When antimony-site magnesium in a sheet of GeBiSbSe4 (1 out of 4) is calculated with SevenNet-l3i5 (machine-learned potential), the substitutional energy is -2.0 eV.